First-principles data

| Formula | Space group | System | Method | Result |
|---|---|---|---|---|
| hexagonal TaB2 | P6/mmm | vacancy-assisted Fe migration, on Ta's site, paired with a vacancy of Ta | RPBE on r2SCAN geometries | Fe magnetic moment in the lowest-energy configuration 0.39 Bohr magnetons |
| hexagonal Ti3SiC2 | P63/mmc | Fe interstitial defect | PBEsol on r2SCAN geometries | local magnetic moment on Fe 0 Bohr magnetons |
| hexagonal Ti2AlC | P63/mmc | Fe atom occupying a Ti lattice site | PBEsol on r2SCAN geometries | local magnetic moment on Fe 1.06 Bohr magnetons |
| tetragonal Ti2CN | I41/amd | Fe interstitial defect, an ordered alloy | optB86b-vdW on r2SCAN geometries | local magnetic moment on Fe 0 Bohr magnetons |
| hexagonal NbN | P-6m2 | Fe atom occupying a N lattice site | optB86b-vdW on r2SCAN geometries | local magnetic moment on Fe 0 Bohr magnetons |
| cubic Al | Fm-3m | vacancy-assisted Fe migration, on Al's site, paired with a vacancy of Al | r²SCAN | Fe magnetic moment in the lowest-energy configuration 2.34 Bohr magnetons; ΔV_rel (ground state) -11.7 Å³; minimum Fe-Al distance in the ground state 2.74 Å |